DFT results

crystal, symmetry, system, functional, photon energy at which the absorption coefficient reaches 10 μm⁻¹ [eV], R(589 nm) [%], refractive index n (λ = 589 nm), k (589 nm), refractive index n (λ = 193 nm), k (193 nm)
YCl3, No. 59, -, rev-vdW-DF2, 4.271, 11.38, 2.018, 0.000, 2.568, 0.696
Li7TaO6, R3, +2.25% shear strain between [0001] and [11-20], HSE06 hybrid DFT, 6.434, 7.823, 1.777, 0.000, 2.592, 0.125
tetragonal perovskite SrSnO3, -, -, r2SCAN meta-GGA, 4.128, 11.41, 2.020, 0.000, 2.302, 0.332
CaBi2TiO6, No. 146, external pressure of 8 GPa, DFT (PBEsol), 2.861, 23.86, 2.910, 0.000, 2.275, 1.927